Calculations on the chlorine–hydrogen complex (Cl_C–H_i) in 4H-CSi (4H polytype, charge -1, spin 1/2, on the hexagonal site of C, about C1 symmetry, nucleus: Si with 4 C at 1.89 to 1.91 Å and 1 Si at 2.64 Å, 2.64 Å from the atom with the most spin) with r²SCAN on HSE06 geometries (remark: rough, as it's sensitive to the k-mesh; the isotropic part lacks core polarization) yield an isotropic HFCC of ²⁹Si of 0.80 MHz and an axial spin-dipolar term b of the ²⁹Si A-tensor (A∥ = a_iso + 2b) of -1.56 MHz. With LAK + Boltzmann transport with a constant mean free path, we obtain for bcc K (r2SCAN-relaxed structure) (remark: the same calculation in r2SCAN missed its lab check) a low-field Hall coefficient R0 at T = 295 K of -4.78 ×10⁻¹⁰ m³/C. Calculations on H2O adsorbed on a full inhibitor layer of butylamine (bound by BuNH2 → C4H10N* + ½ H2; 2.5 per nm²) on bare Ru(0001) (1.57 nm² cell, gas at 10 Pa) with transition-state theory on optB88-vdW//r²SCAN+rVV10 (remark: r2SCAN+rVV10 missed its lab check on layers' densities and losses) yield a log₁₀ of the equilibrium fractional surface coverage of the undissociated molecule at 250 °C, reactions excluded of -4.8. Calculations on Ru(acac)2 adsorbed on Ru/Si-terminated CsCl-type RuSi(110) (acac: acetylacetonate) with RPBE//rev-vdW-DF2 (remark: the same calculation in rev-vdW-DF2 missed its lab check) yield a formation energy relative to Ru(s), CH4(g), H2O(g) and H2(g) of 14.26 eV. With PBEsol on r²SCAN+rVV10 geometries, we obtain for wurtzite ZnO with Co replacing Zn at the 180° domain wall on (21-30) (stepped IDB* (a kink each 2½ cells), propagating through movement of those kinks, net defect charge 0, one defect in each 89 Å² of wall) (remark: not checked against measurements; one structure has almost no gap) an Ea for the wall step through the defect, easier direction of 0.530 eV, an energy barrier for the domain wall to step through the defect in the harder direction of 0.532 eV, a ΔE_barrier for the DW to pass the defect, overall, easier direction of 0.530 eV and an Ea for domain-wall motion past the defect (overall, hard direction) of 0.532 eV. Calculations on gaseous CuCp(OH)⁺ (triplet, cation of: (cyclopentadienyl)(hydroxo)copper) with ωB97M-V//ωB97X-D3(BJ) (remark: the singlet is spin-contaminated, so the true gap is probably about twice this) yield a singlet–triplet electronic energy gap (ES − ET) of 0.11 eV. With LAK on r²SCAN geometries, we obtain for a Zn atom (neighbours O at 1.97, 2.02, 2.03 and 2.03 Å; nearest metal Zn at 2.69 Å; 5.11 Å from the defect) at an O vacancy (charge +1; the missing O was bonded to 1 In and 3 Zn; nearest metals Zn at 1.9 Å, Zn at 2.0 Å, Zn at 2.1 Å, In at 2.2 Å and Zn at 3.1 Å) in indium zinc oxide (amorphous, 1 In per 3 Zn) (remark: a learned potential made the glass; it may ionize in a larger cell; this form is never the stable one in HSE06) an atomic s spin population ρs in the PAW sphere of 0.002 electrons, an on-site p spin magnetisation within the PAW radius of 0.002 electrons and a net spin of d character in the atom's projector augmented-wave sphere of 0.001 electrons. Calculations on a surface Rh atom (bonded to H and 9 Rh, and to Si of the adsorbate; 0.1 Å above the adsorbate-free surface's top heavy atom; one of 3 alike) beside reacted SiH3Cl (split into ClSi (on Rh) and 3 × H (on Rh)) on pristine Rh(111) (surface coverage 1.01 nm⁻²) with RPBE ΔSCF on r²SCAN+rVV10 geometries (remark: its lab check passed, but had no case like this; other products may be lower) yield a Rh 3d5/2 core-level binding energy relative to EF (calibrated against one experimental peak) of 307.03 eV and a rhodium 3d5/2 core-electron binding energy shift (ΔCEBE) from the same level in the substrate of -0.19 eV.